Simulation summary

Crystal & Symmetry & System & Method & Remark & Result & expt. \\
\hline
indium telluride InTe & I4/mcm, #140 & - & GGA-PBEsol & - & cell parameter a 8.308 Å; lattice parameter c 7.045 Å & a = 8.44, c = 7.2 Å (tetragonal) \\
zinc-blende InAs & - & neutral native arsenic interstitial, 32 atoms/cell & optB88-vdW & doubtful: the moment doesn't fit the electron count, so bands are partly filled on this k-mesh & total spin magnetic moment of the cell 0.853 μ_B; max. atomic spin moment ms 0.230 μ_B & - \\
gallium aluminum arsenide GaAl2As3 & P3m1, #156 & neutral arsenic vacancy (next to 3 Al and 1 Ga), 24 atoms per supercell, pure elements as reference & LDA & - & formation energy 3.66 eV & - \\
epsilon-FeSi & P213 & Mn substituting for Fe, 25% Mn & WC & - & total spin magnetic moment of the cell 0.999 μ_B; max. atomic spin moment ms 0.588 μ_B & - \\
SnSiO4 & C2221, #20 & (1 1 0)-oriented surface, film thickness 10.2 Å & r²SCAN+D3(BJ) & - & ionization energy 8.81 eV & - \\
lanthanum iron silicide LaFeSi & P4/nmm, #129 & neutral iron vacancy, 24 atoms/cell & r²SCAN & - & density of states within about 0.4 eV of the Fermi energy 0.825 states/eV per atom & - \\
AuCuSnBi intermetallic & P3m1, #156 & (11-20)-oriented surface, film thickness 6.7 Å & GGA-PBE & - & average nearest-neighbor distance ⟨dNN⟩ 2.706 Å; height difference between the highest and lowest nuclei in the film 4.719 Å; minimum nearest-neighbour distance 2.637 Å & - \\
indium gallium phosphide InGa2P3 & I-4m2, #119 & (1 0 0)-oriented surface, film thickness 3.9 Å & LDA & - & conduction band minimum below the vacuum level 3.99 eV & - \\
TiMoSi2 & Pmm2 & In substituting for Si (next to 2 Mo, 6 Si and 4 Ti), 1 in 16 & revTPSS & - & density of states within about 0.4 eV of the Fermi energy 0.481 states/eV per atom & - \\
sodium tin arsenide NaSn2As2 & R-3m, #166 & (11-20)-oriented surface, film thickness 4.1 Å & GGA-PBE & - & density of states within about 0.2 eV of the Fermi energy 0.466 states/eV per atom & - \\
BiSb5Te9 & Cm & sheet, 1 layer & PBE+D3(BJ) & - & conduction band minimum below the vacuum level 4.20 eV & - \\
indium gallium nitride InGaN2 & Pmc21, #26 & (0 1 0)-oriented surface, film thickness 11.8 Å & GGA-PBE & - & surface energy γ 1.37 J m⁻² & - \\
SnSi4C5 & P3m1, #156 & neutral carbon vacancy (site 4 of 5), 30 atoms/cell & GGA-PBE & doubtful & total spin magnetic moment of the cell 0.400 μ_B; max. atomic spin moment ms 0.037 μ_B & - \\
TiCu2Al intermetallic & P4mm, #99 & - & GGA-PBE & - & bulk elastic modulus 126 GPa & - \\
SnSi2CGe2 & P3m1, #156 & (11-20)-oriented surface, film thickness 7.5 Å & LDA & - & average nearest-neighbor distance ⟨dNN⟩ 2.150 Å; height difference between the highest and lowest nuclei in the film 6.801 Å; minimum nearest-neighbour distance 1.765 Å & - \\
indium aluminum antimonide InAlSb2 & R3m, #160 & neutral aluminum vacancy, 28 atoms/cell & GGA-PBEsol & doubtful & total spin magnetic moment of the cell 0.343 μ_B; max. atomic spin moment ms 0.021 μ_B & - \\